Calculated properties

With r²SCAN+U, we obtain for the (11-26) surface plane of nickel titanate (NiTiO<sub>3</sub>) in R3c, No. 161 (remark: may be polar) a surface energy γ of 1.60 J/m^2.

With r²SCAN+rVV10, we obtain for the (01-12) surface plane of GaSrGeH in P3m1, No. 156 (remark: may be polar) a surface energy γ of 1.05 J/m^2.

Calculations on the (310) surface plane of scandium nitride (Sc<sub>5</sub>N<sub>4</sub>) in I4/m, No. 87 with r2SCAN yield a surface energy γ of 1.38 J/m^2.

Calculations on the (010) surface plane of magnesium cadmium telluride (MgCd<sub>2</sub>Te<sub>3</sub>) in Cc, No. 9 with r2SCAN yield a surface energy γ of 0.30 J/m^2.

With r2SCAN, we obtain for the (01-18) surface plane of holmium sulfide (Ho<sub>3</sub>S<sub>2</sub>) in R-3m, No. 166 a surface energy γ of 0.99 J/m^2.

Calculations on the (113) surface plane of La-Zn-Bi compound La<sub>2</sub>ZnBi<sub>4</sub> in P-4m2, No. 115 with r2SCAN yield a surface energy γ of 0.67 J/m^2.

Calculations on the (11-1) surface of NaBi5Ta4O18 in Cm with r2SCAN yield a surface energy γ of 0.90 J/m^2.

With r2SCAN, we obtain for the (110) surface plane of La-Mn-Al compound LaMn<sub>4</sub>Al<sub>8</sub> in I4/mmm, No. 139 a surface energy γ of 1.53 J/m^2.